crystal	symmetry	method	calculated band gap Eg [eV]
Au₈ZnAl₂	P1̄	DFT-HSE06	0.0
C₁₄H₂₀O₂	P2₁/c	r2SCAN+rVV10	1.7
Ra₂AgBr₆	P2₁/c	r2SCAN+rVV10	0.4
BaAt2	P-62m	r2SCAN+rVV10	2.8
Ce2N2Se	P63/mmc	DFT-HSE06	1.9
MnCm₆Si₂S₁₄	P3	DFT-r2SCAN	1.7
CaCuMg30O32	P4/mmm	DFT-HSE06	3.7
CrV(PO₄)₂	P1	DFT-HSE06	2.3
CsZnVCl6	C2	DFT-HSE06	3.0
AcCrPoO₆	P3̄1c	DFT-HSE06	2.0
Y₂RhCu₃Ge₄	P4̄m2	DFT-r2SCAN	0.0
Ba₃MgZn₈	P3m1	DFT-r2SCAN	0.0
VMnFe₆	Pm3̄	DFT-HSE06	0.0
C₁₄H₁₅FN₄O₄	P1̄	DFT-HSE06	4.1
Pt₂SnS₃	P3̄m1	DFT-HSE06	0.0
YRuGa	Pnma	DFT-r2SCAN	0.0